First-principles data

Formula & Space group & Theory & Remark & Enthalpy of formation [eV per atom] & experiment \\
\hline
CaSr$_3$Zn$_2$ & P4mm, no. 99 & PBEsol & - & -0.12 & - \\
MnFe$_3$ & Pm-3m, no. 221 & HSE06 & - & 0.12 & - \\
MgS$_2$ & Pa-3, no. 205 & r2SCAN & - & -1.14 & - \\
W$_4$GaGe & P4/mmm, no. 123 & HSE06 & doubtful: it includes the strain energy of another functional's geometry & 0.25 & - \\
Na3BiSe4 & I-42m & r2SCAN & - & -0.73 & - \\
In$_5$PAs$_3$Sb & Imm2, no. 44 & PET-OMAD-S (machine-learned potential) & - & -0.16 & - \\
hafnium(III) nitride (HfN) & P6$_3$/mmc, no. 194 & PBEsol & - & -1.85 & HfN (B1, Fm-3m): formation enthalpy = -88.2 kcal/mol (298 K) \\
ScAlN$_2$ & R-3m, no. 166 & SCAN & doubtful: it includes the strain energy of another functional's geometry & -1.78 & - \\